1. Ca2F3Cl (R3m), (11-20) surface, 3.9 Å film: PBE surface energy 0.39 J/m^2
2. rock-salt GeC (Fm-3m), (001) surface, 15.2 Å film: PET-OMat-S (machine-learned potential) surface energy 0.71 J/m^2
3. ordered Mg0.5Zn0.5O (Pmc21), (010) slab, 5.7 Å slab: PBE surface energy 0.85 J/m^2
4. CoPtSi2 (Pmc21), (010) slab, 17.7 Å slab: LDA (remark: doubtful: it includes the strain energy of another functional's geometry) surface energy 2.63 J/m^2
5. TaNbN (P3m1), (11-20) slab, 4.6 Å slab: PBEsol surface energy 2.91 J/m^2
6. zinc telluride (P6422), (10-10) slab, 13.5 Å slab: PBEsol surface energy 0.34 J/m^2; vs measured: ZnTe (F-43m): surface energy 0.56 J/m² ((110) face, fracture energy, fracture experiments)
7. HfZrNbN3 (I4mm), (110) surface, 8.9 Å film: r²SCAN (remark: doubtful: it includes the strain energy of another functional's geometry) surface energy 1.37 J/m^2
8. AlCu (R-3m), (10-10) slab, 6.4 Å slab: PBEsol (remark: doubtful: it includes the strain energy of another functional's geometry) surface energy 1.13 J/m^2
9. HgZnSeTe (P3m1), (11-20) surface, 4.3 Å film: LDA surface energy 0.31 J/m^2
10. cassiterite (tin dioxide), (100) slab, 9.5 Å slab: PW91 (remark: doubtful: it includes the strain energy of another functional's geometry) surface energy 1.08 J/m^2
11. SnSi2CGe2 (Imm2), (010) surface, 7.7 Å film: PBE (remark: doubtful: it includes the strain energy of another functional's geometry) surface energy 0.84 J/m^2
12. ordered W0.5Mo0.5 (Pmmm), (001) slab, 4.4 Å slab: PET-MAD-S 1.6 (machine-learned potential) surface energy 3.13 J/m^2